Simulation summary

[hybrid DFT (HSE06)] Y2GeO5 (C2/c): volume per atom = 15 Å³ per atom
[DFT (r2SCAN)] Pt2Zn (P2/m): volume per atom = 15 Å³ per atom